DFT results

Task: estimate the hybrid DFT (HSE06) result for Si_As in InAs (1 in 16) (remark: doubtful).
Answer: total spin moment per cell 3 μ_B

Q: What does SOGGA give for Sr4MgZnSb4 [Cm]?
A: The hole effective mass (harmonic mean over directions) is 0.317 m_e and the ΔE_mix vs. Cmc21 Sr2MgSb2 and Cmc21 Sr2ZnSb2 is 4.073 meV per atom.

Task: estimate the DFT (r2SCAN) result for orthorhombic ScTi2Sb [Cmcm].
Answer: formation enthalpy -0.64 eV per atom

Q: What does hybrid DFT (HSE06) give for a (0 0 1)-oriented tetragonal TaPt8 surface [I4/mmm] (7.8 Å film)?
A: The E_vac − EF is 5.28 eV.

Q: What does DFT (LDA) give for the (110) surface of AuCuIn [I4mm] (9.6 Å film) (remark: doubtful)?
A: The D(E) averaged from about 0.2 eV below to about 0.2 eV above EF is 0.319 states/eV per atom.

Task: estimate the r2SCAN-L result for HfTaTe [P4/nmm] (remark: doubtful).
Answer: D(E) averaged from about 0.4 eV below to about 0.4 eV above EF 0.607 states/eV per atom

Q: What does DFT-PBEsol give for In2AlGa3As4Sb2 [P1] (remark: doubtful: it relaxed to a cell whose proportions differ from the given one's by over 8%)?
A: The volume is 26.3 Å^3/atom.

Task: estimate the hybrid DFT (HSE06) result for a (0 1 0)-oriented monoclinic Cs2HfCl4Br2 surface [C2/m] (14.7 Å film).
Answer: IP 7.46 eV

Q: What does DFT-PBEsol give for In substituting for Au in Y2Rh3Au [R-3m] (1 in 4)?
A: The ΔE_sub is 0.16 eV.

Task: estimate the DFT (r2SCAN) result for Ca_Zn^{0} in rhombohedral SrCaNiZn [R3m] (28-atom cell).
Answer: average nearest-neighbor outward relaxation at the defect site 0.185 Å and maximum atomic displacement in the host lattice 0.557 Å

Task: estimate the r2SCAN+D3(BJ)-ATM result for P_O (next to 1 Te) in rhombohedral Bi6TeO12 [R-3] (1 in 24).
Answer: total spin moment per cell 1 μ_B and maximum spin magnetic moment on a single atom 0.469 μ_B

Q: What does PET-MAD-S 1.6 (machine-learned potential) give for V_Ag^{0} (site 3 of 4) in hexagonal Ag2In [P-6m2] (48-atom cell, Ag-rich)?
A: The defect formation enthalpy ΔHf is 1.00 eV.

Q: What does rMS-RPBEl give for O_Cl in monoclinic K4HClBr2 [P2/m] (1 in 4) (remark: doubtful: differences from other cells or methods may come from unequal k-meshes, smearings or other settings)?
A: The maximum spin magnetic moment on a single atom is 0.741 μ_B.

Q: What does PBEsol+DMFT give for orthorhombic TiTaPt2Al4 [Pmm2]?
A: The largest long-lived d-shell local moment in the paramagnetic state is 0.249 μ_B, the maximum instantaneous local moment of a d shell is 1.612 μ_B and the quasiparticle mass enhancement 1/Z is 1.100.

Q: What does DFT-PBEsol give for a (10-10) film of Ca6PdBi2 (about 7 Å thick (on the ordered crystal's own axes), with Sr for the outermost Ca)?
A: The average nearest-neighbor distance ⟨dNN⟩ is 3.124 Å, the thickness between the outermost atoms is 6.196 Å and the substituent–host nearest-neighbor distance in the film is 3.204 Å.

Q: What does OFR2 give for monoclinic SrMg7Al5 [Cm]?
A: The D(E) averaged from about 0.4 eV below to about 0.4 eV above EF is 0.394 states/eV per atom.

Q: What does hybrid DFT (HSE06) give for Hf substituting for Zr in β-ZrSi [Cmcm] (1 in 12)?
A: The ΔE_sub is 0.32 eV.

Q: What does DFT (r2SCAN) give for orthorhombic Zn3Hg2Se2Te3 [Imm2]?
A: The formation enthalpy is -0.47 eV per atom.

Q: What does SevenNet-l3i5 (machine-learned potential) give for monoclinic Mg3HfMn2N6 [C2/m] (remark: not the ground state)?
A: The volume is 10.0 Å^3/atom.

Task: estimate the HSE06+D3(BJ) result for a sheet of monoclinic FeTaTe3 [P2_1/m] (1 layer) (remark: doubtful).
Answer: E_vac − EF 4.80 eV

Task: estimate the hybrid DFT (HSE06) result for La_Ba in rhombohedral Ba2PbB6O12 [R-3] (1 in 4).
Answer: theoretical maximum bandgap in the neighbourhood of the Fermi energy 4.435 eV and theoretical energy gap between occupied and unoccupied states 0.000 eV

Task: estimate the HSE12s result for La4AlSbSeS [P-1].
Answer: theoretical VBM–CBM gap 0.00 eV

Q: What does r2SCAN+rVV10 give for a (0 0 1)-oriented tetragonal CrAl8 surface [I4/mmm] (3.9 Å film)?
A: The surface formation energy is 1.40 J m⁻².

Q: What does GAM give for a (1 0 0)-oriented orthorhombic HgP2 surface [Pna2_1] (19.6 Å film) (remark: doubtful: it includes the strain energy of another functional's geometry)?
A: The surface formation energy is 0.28 J m⁻².